Computed values

| compound | symmetry | system | functional | remark | formation energy E<sub>f</sub> of the defect with charge +1 for a Fermi level at the top of the valence band [eV] | formation energy E<sub>f</sub> of the defect with charge 0 for a Fermi level at the top of the valence band [eV] |
|---|---|---|---|---|---|---|
| orthorhombic Ca2Si | Pnma | Pr on Ca's site, site 4c at 0.15 0.25 0.58, in the growth that favours it most | r2SCAN with HSE06 band edges | further charges may be stable | -0.20 | 0.51 |